1. clean Si(001)-2×1, band of the bend of SiH bonded to three Si (2 modes per cell) at the reacting site after the step SiH3CH3(g) → SiH2CH3* + H* (at neighbouring atoms of two dimers in one row (bare Si and bare Ge)), 2.4 nm² cell: PBEsol (remark: the product may have lower forms) intensity-weighted harmonic frequency ΣI_iω_i/ΣI_i 586 cm^-1
2. α-cristobalite SiO2(101) with 4.9 NH2 per nm², band of the N-H stretch of NH bonded to Hf and Si (one mode per cell) at the reacting site after the step N-H* + HfCl4 → N-HfCl3* + HCl, 1.6 nm² cell: r²SCAN+rVV10 (remark: such values missed their lab check in r2SCAN+rVV10; one of several forms of this termination; the product may have lower forms) harmonic frequency 3396 cm^-1, anharmonic frequency (Morse estimate) 3239 cm^-1, harmonic frequency of the deuterated isotopologue (D replacing H) 2478 cm^-1